Simulation summary

| crystal | symmetry | system | functional | remark | result |
|---|---|---|---|---|---|
| BaSrZnBi2 | Cmc2_1 | - | PBEsol+D3(BJ) | doubtful: the gap is so narrow that the bands may be crossed or inverted | theoretical energy band gap 0.06 eV |
| CsRbC2O2 | Cmcm | - | GGA-PBEsol | doubtful: the cell and its end members may not have kept one structure | excess enthalpy over a mechanical mixture of I4/mmm CsCO and I4/mmm RbCO 6.544 meV per atom |
| PbSn2S3 | P-3m1 | Pb-site Sb, 1 in every 4 substituted | mBEEF | doubtful: it includes the strain energy of another functional's geometry | ΔE_sub 1.45 eV |
| CaIn5O8 | F-43m | - | DFT-LDA | - | density of states within about 0.4 eV of the Fermi energy 0.102 states/eV per atom |
| Ti4SnN2O | Amm2 | - | GGA-PBEsol | - | density of states within about 0.4 eV of the Fermi energy 0.514 states/eV per atom |
| NaLiMgCoF6 | R3 | - | HSE06 hybrid DFT | - | Voigt–Reuss–Hill shear modulus 36.98 GPa; E_Hill 95.36 GPa; C11 124.5 GPa; C12 51.19 GPa; C13 51.68 GPa; C33 121.2 GPa |
| BaAg2SiSTe3 | P1 | neutral Ag vacancy (site 2 of 2), 32-atom cell, chemical potentials of the pure elements | PET-MAD-S 1.6 (machine-learned potential) | - | energy of formation 0.09 eV |
| Mg5AgIn4 | P4/mmm | - | r²SCAN+SOC | - | volume 21.8 Å³ per atom |
| Mg3Y3PtGa2 | P31m | neutral Y-on-Mg antisite, 27-atom cell, from the pure elements | r²SCAN+SOC | doubtful: it includes the strain energy of another functional's geometry | energy of formation 0.17 eV |
| Cr5Al(110) slab | P4/mmm | 8.1 Å slab | r2SCAN meta-GGA | doubtful | surface energy σ 2.39 J m⁻² |
| ScTi3In3 | P63/m | (0001) surface, 4.7 Å film | PET-MAD-S 1.6 (machine-learned potential) | - | surface energy σ 1.23 J m⁻² |
| SrZn2GeSi(100) slab | I4mm | 8.7 Å slab | r²SCAN+SOC | doubtful: it includes the strain energy of another functional's geometry | surface energy σ 0.87 J m⁻² |